Within PBEsol, Zr4TiNbN6 (P3m1) is found to have a mean density of states in a window of roughly ±0.4 eV centred on EF of 0.374 states/eV per atom.

Within optB88-vdW, an In_Pd center (4-fold site) in La-Pd-Ir-Sn compound La₂Pd₃IrSn₄ (C222) (1 in 9) is found to have a mean density of states in a window of roughly ±0.4 eV centred on EF of 0.578 states/eV per atom.

Within r²SCAN+SOC, Ti7VC4 (R3m) is found to have a mean density of states in a window of roughly ±0.4 eV centred on EF of 0.599 states/eV per atom.

Within PBEsol, a neutral vanadium-on-Al antisite in V-Cu-Al compound VCuAl (I4mm) (27-atom cell) is found to have a mean density of states in a window of roughly ±0.4 eV centred on EF of 0.648 states/eV per atom.